Calculated properties

crystal	space group	case	functional	result	observed
Ti12InSn3	Pmmm	-	SCAN+rVV10	DOS near EF (about ±0.4 eV) 1.411 states/eV per atom	-
LaHfSbO6	P312	-	SevenNet-l3i5 (machine-learned potential)	lowest zone-centre optic mode frequency (negative when imaginary) 94.72 cm⁻¹	-
Pd2AuSnSb	P3m1	Ga substituting for Sn, 1 in 6	DFT (PBEsol)	DOS near EF (about ±0.4 eV) 0.383 states/eV per atom	-
ZnSnO3	R32	neutral F interstitial, 40-atom cell	r2SCAN meta-GGA	theoretical max. energy gap near EF 1.792 eV; theoretical HOMO-LUMO gap 0.000 eV	ZnSnO3 (phase not stated): band gap 3.5 eV (1e+20 carriers per cm³)
CuIn2AsTe2	I-4m2	-	HSE06 hybrid DFT	electron band mass 0.05 m0	-
Sc4PdIn3	P4/mmm	-	HSE06 hybrid DFT	theoretical energy gap 0.00 eV	-
RbNa2AcI6	R3	neutral I vacancy (V_{I}) (3-fold site), 30-atom simulation cell	PBE0	theoretical max. energy gap near EF 3.104 eV; theoretical HOMO-LUMO gap 1.577 eV; total spin moment per cell 1 μB; highest spin moment of any atom 0.128 μB	-
BaPt4Si4	I4/m	(100) surface plane, film 8.4 angstroms in thickness	BLYP	theoretical energy gap 0.00 eV	-
VRuRhZn	F-43m	(110) surface, 8.4 Å film	HISS+SOC	theoretical energy gap 0.00 eV	-
V2Fe	P-3m1	(10-10) surface plane, film 14.0 angstroms in thickness	r2SCAN+rVV10	DOS near EF (about ±0.2 eV) 0.725 states/eV per atom	-
Sr2Pt2In	C2/c	-	HSE06 hybrid DFT	theoretical energy gap 0.00 eV	-
Sr2Pd4P3	I-4m2	-	r2SCAN meta-GGA	formation enthalpy -0.97 eV per atom	-
MoPt3Cu2	P4/mmm	(101) surface plane, film 8.0 angstroms in thickness	HSE06 hybrid DFT	theoretical energy gap 0.00 eV	-
La2Ag3GaAl4	P-4m2	-	r2SCAN meta-GGA	a-axis length 4.431 Å; c-axis length 10.75 Å	-
HfBiTe	R-3m	2D sheet, layer number N = 1	rev-vdW-DF2	DOS near EF (about ±0.2 eV) 0.484 states/eV per atom	-
Ta8Sn	I4/mmm	(110) surface, 20.8 Å film	r2SCAN+SOC	surface formation energy 3.02 J/m²	-